First-principles data

The (112̄0) surface plane of MgGaInO₄ [R3m, #160] (film 5.0 angstroms in thickness) was studied in DFT-LDA, where its ⟨dNN⟩ equals 1.925 angstrom, its film thickness (nucleus to nucleus) equals 3.446 angstrom and its shortest interatomic distance equals 1.848 angstrom.

Within r2SCAN meta-GGA, the (110) surface plane of cubic strontium fluoride (film 16.3 angstroms in thickness) is found to have a ⟨dNN⟩ of 2.473 angstrom, a film thickness (nucleus to nucleus) of 14.33 angstrom and a shortest interatomic distance of 2.411 angstrom.

Within DFT (PBE), the (112̄0) surface plane of SnPb₄S₅ [R3̄m, #166] (film 4.2 angstroms in thickness) is found to have a ⟨dNN⟩ of 2.702 angstrom, a film thickness (nucleus to nucleus) of 2.062 angstrom and a shortest interatomic distance of 2.624 angstrom.

Within DFT (PBE), the (001) surface plane of B1 potassium iodide (film 10.8 angstroms in thickness) is found to have a ⟨dNN⟩ of 3.560 angstrom, a film thickness (nucleus to nucleus) of 7.246 angstrom and a shortest interatomic distance of 3.526 angstrom.

Within DFT (PBE), the (100) surface of Sr2TiSnO6 [I4/m] (11.3 Å film) is found to have a ⟨dNN⟩ of 2.061 angstrom, a film thickness (nucleus to nucleus) of 10.77 angstrom and a shortest interatomic distance of 1.766 angstrom.

The (010) surface plane of baddeleyite-type hafnium oxide (film 7.8 angstroms in thickness) was studied in DFT (PBE), where its ⟨dNN⟩ equals 2.023 angstrom, its film thickness (nucleus to nucleus) equals 6.777 angstrom and its shortest interatomic distance equals 1.928 angstrom.

Within DFT (PBEsol), the (010) surface plane of Mo₂WTaSi₈ [Cmm2, #35] (film 7.9 angstroms in thickness) is found to have a ⟨dNN⟩ of 2.519 angstrom, a film thickness (nucleus to nucleus) of 6.439 angstrom and a shortest interatomic distance of 2.482 angstrom.

The (010) surface plane of ordered CaGeSe₁.₅Te₁.₅ [Cm, #8] (film 7.2 angstroms in thickness) was studied in DFT (PBEsol), where its ⟨dNN⟩ equals 2.654 angstrom, its film thickness (nucleus to nucleus) equals 5.987 angstrom and its shortest interatomic distance equals 2.427 angstrom.